| Formula | System | Functional | Remark | Result |
|---|---|---|---|---|
| TiN(111) surface with 1 ML of F at the lattice positions of the next N layer | reaction Mo(CO)6 → Mo(CO)5* + CO, 0.93 nm² cell, gas at 10 Pa | transition-state theory on optB88-vdW//r2SCAN+rVV10 | r2SCAN+rVV10 missed its lab check on sticking probabilities; the saddle may be that of another motion | Arrhenius activation energy Ea with the adsorbed state as initial state, T = 250 °C 1.50 eV; lg(k/s⁻¹) for the reaction starting from the adsorbed state, 250 °C -0.5; lg(k_rev/s⁻¹), T = 250 °C 8.2; log10 of the reactive sticking coefficient at 250 °C -13.4 |
| pristine W(110) | reaction Mo(NMe2)4 → C8H23MoN4* + H* (by C-H scission; Mo(NMe2)4 = tetrakis(dimethylamido)molybdenum) at a full inhibitor layer of (dimethylamino)trimethylsilane (bound by SiMe3(NMe2) → SiC5H14N* + ½ H2; 2.0 per nm²), 1.48 nm² cell, gas at 10 Pa | transition-state theory on rev-vdW-DF2//r2SCAN+rVV10 | not checked against measurements; an unconfirmed saddle; with estimated vibrations | Arrhenius activation energy Ea with the adsorbed state as initial state, T = 250 °C 1.45 eV; lg(k/s⁻¹) for the reaction starting from the adsorbed state, 250 °C -5.4; log10 of the reactive sticking coefficient at 250 °C -20.0 |
| pristine Ru(0001) | reaction HfCl4 → HfCl3* + Cl* at a full inhibitor layer of 1-hexyne (bound by BuCCH → C6H9* + ½ H2; 6.3 per nm²), less one molecule per cell,, 1.57 nm² cell, gas at 10 Pa | transition-state theory on optB88-vdW//r2SCAN+rVV10 | not checked against measurements; from a constrained structure, not a true saddle; the top may be a constrained point on the way into the layer; with estimated vibrations | Arrhenius activation energy Ea with the adsorbed state as initial state, T = 250 °C 1.34 eV; lg(k/s⁻¹) for the reaction starting from the adsorbed state, 250 °C -1.0; lg(k_rev/s⁻¹), T = 250 °C 12.9; log10 of the site-normalised forward rate (s⁻¹) at 250 °C, reverse step neglected -9.7 |
| methylated a-SiO2 representing SiOCH, with surface densities of 2.8 nm⁻² for Si-CH3 and 1.4 nm⁻² for OH | reaction O-H* + Ru(EtCp)2 → O-Ru(EtCp)* + EtCpH (Ru(EtCp)2 = bis(ethylcyclopentadienyl)ruthenium) at a full inhibitor layer of 1,3-dimethylimidazol-2-ylidene (bound by IMe + H* → C5H9N2*; 0.7 per nm²), 1.45 nm² cell, gas at 10 Pa | transition-state theory on optB88-vdW//r2SCAN+rVV10 | not checked against measurements; one patch of a glass that a learned potential made; the slab may have a lower form; with estimated vibrations | Arrhenius activation energy Ea with the adsorbed state as initial state, T = 250 °C 2.08 eV; lg(k/s⁻¹) for the reaction starting from the adsorbed state, 250 °C -6.8; lg(k_rev/s⁻¹), T = 250 °C 6.1; Arrhenius activation energy for product desorption into the gas phase at 250 °C 1.50 eV; decadic logarithm of the rate constant for release of the gaseous product from the surface in s⁻¹ at 250 °C 4.8; log10 of the reactive sticking coefficient at 250 °C -16.3 |
| amorphous Al2O3 with 7.2 OH per nm² | reaction O-H* + MoO2Cl2 → O-MoO2Cl* + HCl at a full inhibitor layer of bis(dimethylamino)dimethylsilane (bound by SiMe2(NMe2)2 + H* → SiC4H12N* + C2H7N; 1.8 per nm²), 1.11 nm² cell, gas at 10 Pa | transition-state theory on rev-vdW-DF2//r2SCAN+rVV10 | not checked against measurements; one patch of a glass that a learned potential made; the slab has a lower form; with estimated vibrations | Arrhenius activation energy Ea with the adsorbed state as initial state, T = 400 °C 1.06 eV; lg(k/s⁻¹) for the reaction starting from the adsorbed state, 400 °C 5.3; lg(k_rev/s⁻¹), T = 400 °C 8.7; log10 of the reactive sticking coefficient at 400 °C -3.6 |
| amorphous HfO2 surface with an OH density of 6.7 nm⁻² | reaction O-H* + Hf(NO3)4 → O-Hf(NO3)3* + HNO3, 1.19 nm² cell, gas at 10 Pa | transition-state theory on r2SCAN+rVV10 | this method missed its lab check on sticking probabilities; a lower, reacted state exists; one patch of a glass that a learned potential made | Arrhenius activation energy Ea with the adsorbed state as initial state, T = 250 °C 0.99 eV; base-10 logarithm of the Arrhenius A factor for reaction from the adsorbed precursor state in s⁻¹ at 250 °C 13.1; lg(k/s⁻¹) for the reaction starting from the adsorbed state, 250 °C 3.5; lg(k_rev/s⁻¹), T = 250 °C 9.6; log10 of the reactive sticking coefficient at 250 °C 0.0 |
| Si(100)-(2×1), with one H on each dimer atom | reaction Si-H* + Mo(PhEt)2 → Si-Mo(PhEt)(PhEt·H)* (Mo(PhEt)2 = bis(ethylbenzene)molybdenum), 1.18 nm² cell, gas at 10 Pa | transition-state theory on HSE06-D3(BJ)//r2SCAN+rVV10 | r2SCAN+rVV10 missed its lab check on sticking probabilities; a lower path may exist; an electron probably moves on adsorption; crowded by its periodic images; the saddle may be that of another motion | Arrhenius activation energy Ea with the adsorbed state as initial state, T = 250 °C 1.47 eV; lg(k/s⁻¹) for the reaction starting from the adsorbed state, 250 °C -1.9 |
| β-Si3N4(0001) slab carrying 6.0 OH and 6.0 NH surface groups per nm² | reaction O-H* + RuCpEt(CO)2 → O-Ru(C5H5)(CO)2* + C2H6 (RuCpEt(CO)2 = dicarbonyl(cyclopentadienyl)(ethyl)ruthenium), 1.50 nm² cell, gas at 10 Pa | transition-state theory on HSE06-D3(BJ)//r2SCAN+rVV10 | r2SCAN+rVV10 missed its lab check on sticking probabilities; the slab has a lower form | Arrhenius activation energy Ea with the adsorbed state as initial state, T = 250 °C 1.23 eV; lg(k/s⁻¹) for the reaction starting from the adsorbed state, 250 °C 0.6; lg(k_rev/s⁻¹), T = 250 °C -5.0; log10 of the reactive sticking coefficient at 250 °C -11.2 |
| pristine Cu(111) | reaction [C6H4N3]* + Ru(tmm)(CO)3 → [C6H4N3]Ru(tmm)(CO)2* + CO (Ru(tmm)(CO)3 = tricarbonyl(trimethylenemethane)ruthenium) at a full inhibitor layer of benzotriazole (bound by benzotriazole → C6H4N3* + ½ H2; 4.7 per nm²), less one molecule per cell,, 1.48 nm² cell, gas at 10 Pa | transition-state theory on r2SCAN+rVV10 | not checked against measurements; with estimated vibrations | Arrhenius activation energy Ea with the adsorbed state as initial state, T = 250 °C 1.90 eV; base-10 logarithm of the Arrhenius A factor for reaction from the adsorbed precursor state in s⁻¹ at 250 °C 13.0; lg(k/s⁻¹) for the reaction starting from the adsorbed state, 250 °C -5.2; lg(k_rev/s⁻¹), T = 250 °C 1.5; Arrhenius activation energy for product desorption into the gas phase at 250 °C 1.01 eV; log10 of the prefactor of desorption of the gaseous product in s⁻¹ at 250 °C 14.0 |
| amorphous TiO2 surface with an OH density of 4.1 nm⁻² | reaction OH* + aniline → NHPh* + H2O, 1.46 nm² cell, gas at 10 Pa | transition-state theory on rev-vdW-DF2//r2SCAN+rVV10 | this method missed its lab check on sticking probabilities; one patch of a glass that a learned potential made | Arrhenius activation energy Ea with the adsorbed state as initial state, T = 250 °C 0.92 eV; lg(k/s⁻¹) for the reaction starting from the adsorbed state, 250 °C 3.7; lg(k_rev/s⁻¹), T = 250 °C 8.0; log10 of the reactive sticking coefficient at 250 °C -4.7 |